r²SCAN gives As2 Ru3 Sc3 Si1 (P-62m) an enthalpy of formation of -1.14 eV/atom.

r²SCAN gives CsGaSCl2 (Immm) an enthalpy of formation of -1.57 eV/atom.

r²SCAN predicts that Mg1 Pt5 Se1 (P4/mmm) has an enthalpy of formation of -0.37 eV/atom.

GGA-PBE gives Mg1 Os1 Si1 (P4/nmm) an enthalpy of formation of -0.28 eV/atom.